{"compound": "Cr(NH3)4ICl2", "space_group": "C2/m", "method": "r²SCAN+U+rVV10", "field gradient Vzz (Cr) [×10²¹ V/m²]": 4.47, "field gradient's asymmetry (Cr)": 0.02, "quadrupole coupling size (Cr) [MHz]": 16.2, "highest NQR line (Cr) [MHz]": 8.10, "field gradient Vzz (N) [×10²¹ V/m²]": -4.78, "field gradient's asymmetry (N)": 0.08}
{"compound": "LiGa(SeO3)2", "space_group": "I-42d", "method": "r²SCAN", "field gradient Vzz (Li) [×10²¹ V/m²]": 0.139, "field gradient's asymmetry (Li)": 0.17, "quadrupole coupling size (Li) [MHz]": 0.135, "highest NQR line (Li) [MHz]": 0.068, "field gradient Vzz (Ga) [×10²¹ V/m²]": -1.04, "field gradient's asymmetry (Ga)": 0.59}
{"compound": "Ag5Se2F2", "space_group": "C2/m", "method": "r²SCAN", "field gradient Vzz (Se) [×10²¹ V/m²]": 9.98, "field gradient's asymmetry (Se)": 0.21, "field gradient Vzz (F) [×10²¹ V/m²]": 6.69, "field gradient's asymmetry (F)": 0.01}
{"compound": "W3MoSe6S2", "space_group": "P3m1", "method": "r²SCAN+rVV10", "field gradient Vzz (Mo) [×10²¹ V/m²]": -6.52, "field gradient's asymmetry (Mo)": 0.00, "quadrupole coupling size (Mo) [MHz]": 3.47, "highest NQR line (Mo) [MHz]": 1.04}
{"compound": "YSc2MgPt2", "space_group": "P-3m1", "method": "r²SCAN", "field gradient Vzz (Mg) [×10²¹ V/m²]": -0.60, "field gradient's asymmetry (Mg)": 0.00, "quadrupole coupling size (Mg) [MHz]": 2.88, "highest NQR line (Mg) [MHz]": 0.864}
{"compound": "Ta2Pd3Se8", "space_group": "Pbam", "method": "r²SCAN", "field gradient Vzz (Ta) [×10²¹ V/m²]": -17.3, "field gradient's asymmetry (Ta)": 0.34, "quadrupole coupling size (Ta) [MHz]": 1329, "highest NQR line (Ta) [MHz]": 281}
{"compound": "BaAuF4", "space_group": "I4/mcm", "method": "r²SCAN", "field gradient Vzz (Ba) [×10²¹ V/m²]": 7.61, "field gradient's asymmetry (Ba)": 0.00, "quadrupole coupling size (Ba) [MHz]": 43.4, "highest NQR line (Ba) [MHz]": 21.7, "field gradient Vzz (F) [×10²¹ V/m²]": 12.1, "field gradient's asymmetry (F)": 0.14}
{"compound": "La3Au3Bi4", "space_group": "I-43d", "method": "r²SCAN+rVV10", "field gradient Vzz (La) [×10²¹ V/m²]": 4.36, "field gradient's asymmetry (La)": 0.00, "quadrupole coupling size (La) [MHz]": 21.7, "highest NQR line (La) [MHz]": 4.66, "field gradient Vzz (Bi) [×10²¹ V/m²]": -49.2, "field gradient's asymmetry (Bi)": 0.00}